First-principles data

[vdW-DF2] Hf(OiPr)4 adsorbed on bare Ru(0001), coverage 0.63 per nm², intact: closest bonding distance of adsorbate Hf to surface Ru = 2.69 Å